Calculated properties

| Crystal | Case | Functional | Remark | Result |
|---|---|---|---|---|
| amorphous In-Ga-Zn oxide (In:Ga:Zn = 1:3:2) | Ga atom (bonded to 5 O; to 4 O without the defect; 3.53 Å from the defect) at interstitial H (charge -1; as H on metal; nearest metals In at 1.8 Å, Zn at 2.2 Å, Zn at 2.9 Å, Zn at 2.9 Å and Ga at 3.1 Å) | LAK on r²SCAN geometries | such values missed their lab check; a learned potential made the glass; usually not the lowest form at this charge; includes a lasting rearrangement of the glass; the sign means little, as η is near 1 | NQCC C_Q for Ga-71 -20.2 MHz |
| low-density amorphous structure of InGaZnO4 at 5.24 grams per cubic centimetre | Ga atom (bonded to 4 O; 2.59 Å from the defect) at an O vacancy (charge +2; the missing O was bonded to 2 Ga and 1 Zn; nearest metals Ga at 2.2 Å, Zn at 2.3 Å, Ga at 2.6 Å, Zn at 3.0 Å and Ga at 3.3 Å) | LAK on r²SCAN geometries | such values missed their lab check; a learned potential made the glass; the structure isn't a minimum in HSE06; includes a lasting rearrangement of the glass | NQCC C_Q for Ga-71 34.8 MHz |
| amorphous ternary oxide containing indium and gallium in a mole ratio of 1 to 1 | Ga atom (bonded to 5 O at 1.88 to 1.98 Å), melt-quench model no. 1, without defects | HSE06 on r²SCAN geometries | such values missed their lab check; a learned potential made the glass | NQCC C_Q for Ga-71 7.8 MHz |
| amorphous ternary oxide containing gallium and zinc in a mole ratio of 5 to 1 | Ga atom (bonded to 5 O; 3.94 Å from the defect) at an O vacancy holding one H (charge -1; as H on metal; the missing O was bonded to 2 Ga and 2 Zn; nearest metals Ga at 1.4 Å, Ga at 1.7 Å, Ga at 2.1 Å, Ga at 3.0 Å and Ga at 3.6 Å) | LAK on r²SCAN geometries | such values missed their lab check; a learned potential made the glass; metals trap two of the electrons, and in HSE06 such forms are almost never as stable as charge +1; the sign means little, as η is near 1 | NQCC C_Q for Ga-71 13.8 MHz |
| glassy Ga2O3 | Ga atom (bonded to 4 O; 3.48 Å from the defect) at interstitial H (charge -1; as a hydroxyl; nearest metals Ga at 2.5 Å, Ga at 2.5 Å, Ga at 2.6 Å, Ga at 2.7 Å and Ga at 2.7 Å) | r2SCAN | such values missed their lab check; a learned potential made the glass; metals trap two of the electrons, and in HSE06 such forms are almost never as stable as charge +1; includes a lasting rearrangement of the glass | NQCC C_Q for Ga-71 -23.1 MHz; quadrupolar asymmetry parameter ηQ 0.29 |
| amorphous indium gallium zinc oxide with an atomic ratio of In:Ga:Zn = 1:4:1 | Ga atom (bonded to 5 O; to 4 O without the defect; 2.47 Å from the defect) at interstitial H (charge -1; as a hydroxyl; nearest metals Ga at 2.4 Å, Ga at 2.5 Å, In at 2.6 Å, Ga at 2.7 Å and In at 2.9 Å) | r2SCAN | such values missed their lab check; a learned potential made the glass; metals trap two of the electrons, and in HSE06 such forms are almost never as stable as charge +1; includes a lasting rearrangement of the glass | NQCC C_Q for Ga-71 -26.0 MHz; quadrupolar asymmetry parameter ηQ 0.22 |
| amorphous ternary oxide containing indium and gallium in a mole ratio of 1 to 2 | Ga atom (bonded to 5 O; 3.48 Å from the defect) at an O vacancy (charge +2; the missing O was bonded to 1 In and 2 Ga; nearest metals Ga at 1.7 Å, Ga at 1.9 Å, In at 2.2 Å, In at 3.2 Å and Ga at 3.5 Å) | LAK on r²SCAN geometries | such values missed their lab check; a learned potential made the glass; the sign means little, as η is near 1 | NQCC C_Q for Ga-71 -8.0 MHz |
| amorphous In-Ga-Zn oxide (In:Ga:Zn = 3:1:1) | Ga atom (bonded to 4 O; to 5 O without the defect; 2.42 Å from the defect) at an O vacancy (charge 0; the missing O was bonded to 1 In and 2 Ga; nearest metals Ga at 1.6 Å, In at 1.7 Å, Ga at 2.4 Å, Zn at 2.6 Å and In at 3.4 Å) | LAK on r²SCAN geometries | such values missed their lab check; a learned potential made the glass | NQCC C_Q for Ga-71 -11.7 MHz |
| amorphous indium gallium zinc oxide with an atomic ratio of In:Ga:Zn = 3:2:1 | Ga atom (bonded to 4 O; 3.21 Å from the defect) at interstitial H (charge -1; as H on metal; nearest metals Ga at 1.6 Å, In at 2.5 Å, In at 2.7 Å, Ga at 3.2 Å and Ga at 3.3 Å) | LAK on r²SCAN geometries | such values missed their lab check; a learned potential made the glass; usually not the lowest form at this charge; includes a lasting rearrangement of the glass | NQCC C_Q for Ga-71 -18.0 MHz |
| amorphous ternary oxide containing indium and gallium in a mole ratio of 1 to 5 | Ga atom (bonded to 4 O; 2.48 Å from the defect) at interstitial H (charge +1; as a hydroxyl; nearest metals Ga at 2.4 Å, Ga at 2.5 Å, In at 2.5 Å, Ga at 2.8 Å and Ga at 2.9 Å) | r2SCAN | such values missed their lab check; a learned potential made the glass | NQCC C_Q for Ga-71 -13.3 MHz; quadrupolar asymmetry parameter ηQ 0.55 |
| amorphous ternary oxide containing gallium and zinc in a mole ratio of 1 to 1 | Ga atom (bonded to 4 O; 3.72 Å from the defect) at an O vacancy holding one H (charge +1; as H on metal; the missing O was bonded to 2 Ga and 1 Zn; nearest metals Zn at 1.9 Å, Ga at 2.1 Å, Ga at 2.2 Å, Ga at 3.2 Å and Zn at 3.2 Å) | LAK on r²SCAN geometries | such values missed their lab check; a learned potential made the glass | NQCC C_Q for Ga-71 14.8 MHz |
| amorphous indium gallium zinc oxide with an atomic ratio of In:Ga:Zn = 4:1:1 | Ga atom (bonded to 5 O; 3.75 Å from the defect) at interstitial H (charge -1; as a hydroxyl; nearest metals Zn at 2.3 Å, In at 2.5 Å, In at 2.6 Å, In at 2.6 Å and In at 2.8 Å) | r2SCAN | such values missed their lab check; a learned potential made the glass; it may ionize in a larger cell; metals trap two of the electrons, and in HSE06 such forms are almost never as stable as charge +1 | NQCC C_Q for Ga-71 -20.6 MHz; quadrupolar asymmetry parameter ηQ 0.82 |